DFT results

formula  space group  theory  result
Cu2Ga2TeSe3  C2  DFT-HSE06  theoretical least direct gap 1.29 eV; theoretical band gap with spin-orbit coupling 1.19 eV; theoretical least direct gap with spin-orbit coupling 1.19 eV
tetragonal NaAgPo  P4/nmm  DFT-HSE06  theoretical least direct gap 0.27 eV; theoretical band gap with spin-orbit coupling 0.00 eV
Rb3CuTe2  R-3c  r²SCAN+rVV10  theoretical least direct gap 2.23 eV; theoretical band gap with spin-orbit coupling 2.05 eV
GdBi2O4At  P4/mmm  DFT-HSE06  theoretical least direct gap 1.81 eV